{"formula": "reaction MoH2(EtCp)2* → MoH2(EtCp)* + (EtCp)* on Mo(110) precovered with 9.1 O per nm²", "case": "1.75 nm² surface supercell", "xc": "rev-vdW-DF2", "Mo–C distance in the transition state, breaking bond [Å]": 2.96, "magnitude of the imaginary frequency at the transition state in the rigid-slab approximation [1/cm]": 124, "q_ads(TS), net Bader charge [e]": -0.95, "ΔE_ZPE‡ for the forward reaction [eV]": 0.04}